intermetallic MnCoZn4 in P4/mmm, tetragonal, under uniaxial strain of -3% in the [100] direction, other dimensions fixed by LDA => net spin moment 0.40 μB/atom
intermetallic Ba2Zn3Sn in Pmm2, orthorhombic by N12 => V/N 29.5 Å³ per atom
Mg2CoPtSb2 (magnesium cobalt platinum antimonide) in P-4m2, tetragonal by LDA (remark: doubtful: it includes the strain energy of another functional's geometry) => formation energy referenced to the F-43m phases of MgCoSb and MgPtSb -4.444 meV atom⁻¹
Pb5SnTe6 (lead tin telluride) in C2/m, monoclinic, +2.25% (100) biaxial strain, out-of-plane dimension fixed by r2SCAN => lowest zone-centre optic mode frequency (negative when imaginary) -47.35 cm-1
MgB2GeO6 in R-3, rhombohedral by PBEsol => Debye temperature from elastic constants 795.2 K
LiCdInSe3 (lithium cadmium indium selenide) in Cm, monoclinic, (001) in-plane biaxial strain of +2.4% by HSE06 => calculated VBM–CBM gap 1.95 eV
CsCu2BiCl6 in R-3, -3% uniaxial strain along [0001], other dimensions held by LDA => E(ε) − E(0) 2.601 meV atom⁻¹, uniaxial stress (tension positive) -0.933 GPa
Y2ScInN4 (yttrium scandium indium nitride) in Pmm2, orthorhombic, uniaxial [001] strain of -1.2% by MACE-MPA-0+D3(BJ) (machine-learned potential) => E(ε) − E(0) 1.917 meV atom⁻¹, uniaxial stress (tension positive) -3.898 GPa